[r²SCAN+rVV10] GeF₄ on α-cristobalite SiO₂(101) with 4.9 single silanols per nm², intact molecule, surface coverage 0.61 nm^-2 (remark: at best metastable, as a reacted form is lower in r2SCAN+rVV10): length of the shortest adsorbate-to-surface Ge-O bond = 2.14 Å, O-H(surf)···F hydrogen bond length (shortest, H···F) = 1.94 Å, largest Δr(Ge–F) upon adsorption = 0.037 Å
[PBEsol ΔSCF on r²SCAN+rVV10 geometries] β-Si₃N₄ (0001) facet functionalized with NH₂ at 6.0/nm² and NH at 6.0/nm², O atom (in C8H10O2Ru; bonded to C; one of 2 alike) of the adsorbed product of the step Ru(dmbd)(CO)3 → Ru(dmbd)(CO)2* + CO (dmbd = 2,3-dimethylbutadiene), coverage = 0.67/nm2 (remark: not checked against measurements; the product may have lower forms): core-level O 1s binding-energy shift (relative to O bonded to C in gaseous Ru(dmbd)(CO)3) = -2.61 eV
[scalar-relativistic r²SCAN] neutral O atom interacting with a neutral P atom in vacuum, lowest electronic state found, unrestricted calculation: expectation value of the S² operator with the atoms 0.35 Å apart = 0.76, expectation value of the S² operator with the atoms 0.4 Å apart = 0.76, expectation value of the S² operator with the atoms 0.45 Å apart = 0.76, expectation value of the S² operator with the atoms 0.5 Å apart = 0.76, expectation value of the S² operator with the atoms 0.6 Å apart = 0.76, expectation value of the S² operator with the atoms 0.7 Å apart = 3.75
[PBEsol] rutile cell of 8 TiO₂ formula units in which zirconium replaces 1 of the titanium atoms, epitaxial (110) film fully strained on a SnO₂ substrate, P1 phase, parent rutile axes a ≤ b (remark: not checked against measurements; functionals give different space groups; for one orientation of the dopants): a-axis lattice constant = 4.622 Å, lattice parameter b = 4.624 Å, lattice constant c = 3.211 Å, volume per formula unit = 34.21 Å^3, maximum absolute deviation of the lattice angles α, β, γ from 90° = 4.5 degrees
[r²SCAN+rVV10] amorphous InGaZnO₄ with a surface OH concentration of 6.9 per nm², reaction O-Sn(OMe)3* + H2O → O-Sn(OH)(OMe)2* + MeOH (co-reactant's ligand exchange; following O-H* + Sn(OMe)4 → O-Sn(OMe)3* + MeOH; the grafted Sn is bonded to one O and one OH of the surface), 1.16 nm² slab cell (remark: one patch of a glass that a learned potential made): bond distance of the new Sn-O bond in the product state = 2.09 Å
[ωB97X-D3(BJ)] gaseous FeCl(CO)4, name: tetracarbonylchloroiron: Hirshfeld spin population on each CO ligand = 0.01
[r²SCAN+rVV10//rev-vdW-DF2] solid Ru(C6H4N)(C5H5) (C6H4N has SMILES [N-]=C=C1C=CC=C1), molecular crystal, space group P212121, 4 formula units per primitive cell, hypothetical packing copied from the Fe analogue (remark: the same calculation in rev-vdW-DF2 missed its lab check on differences between like compounds; melting and decomposition are ignored): log10 of the vapor pressure in Pa at 25 °C = -2.7, log10 of the vapor pressure in Pa at 50 °C = -1.3, log10 of the vapor pressure in Pa at 100 °C = 1.0, log10 of the vapor pressure in Pa at 150 °C = 2.7, equilibrium sublimation temperature at p = 1 Torr = 406 K
[rev-vdW-DF2//r²SCAN+rVV10] amorphous Al2O3 with 7.2 OH per nm², reaction C2H5* + H2 → C2H6 + H* at a full inhibitor layer of iodoethane (bound by EtI + H* → C2H5* + HI; 4.5 per nm²), 1.11 nm² cell (remark: r2SCAN+rVV10 missed its lab check on layers' densities and losses; one patch of a glass that a learned potential made; the slab has a lower form): activation barrier from the adsorbed state = 3.43 eV, ΔETS (vs. separated reactants) = 3.31 eV, reaction energy to the fully separated products, referenced to the separated reactants = -1.07 eV
[RPBE] hcp elemental ruthenium, Co(Ru)-V(Ru) complex, in the lowest-energy configuration along its migration path (remark: a rival form or path lies close; the same calculation in PBEsol missed its lab check): lowest principal elastic dipole moment (positive sign: defect expands the lattice) = -13.9 eV, median of the three elastic dipole tensor eigenvalues (positive when the crystal tends to expand) = -12.4 eV, maximum eigenvalue of the elastic dipole tensor Pij (positive = expansive) = -10.0 eV
[ωB97X-D3(BJ)] gaseous SiF2Br⁺, singlet, cation of: bromodifluorosilyl radical: center–ligand internuclear distance R(Si–F) = 1.534 Å, Si-Br internuclear distance = 2.071 Å, smallest Br–Si–F valence angle = 122 degrees, largest ∠Br–Si–F = 123 degrees, θ(F–Si–F) = 115 degrees
[ωB97X-D3(BJ)] the gas-phase silylation Ru(acac)2(CO)2 + Si2H6 → Ru(SiH3)(acac)(CO)2 + SiH3OC(CH3)(CHC(CH3)(O)), acac: acetylacetonate: singlet TS entropy relative to isolated reactants (T = 298 K, p = 1 bar) = -190.3 J/(mol K), ZPE contribution to ΔH‡ relative to the separated reactants on the singlet surface = 9.0 kJ mol⁻¹
[rev-vdW-DF2] HfCl₄ on clean CoSi₂(111) with a Si-Co-Si trilayer termination, intact molecule, surface coverage 0.91 nm^-2 (remark: at best metastable, as a reacted form is lower in r2SCAN+rVV10): length of the shortest adsorbate-to-surface Hf-Co bond = 2.63 Å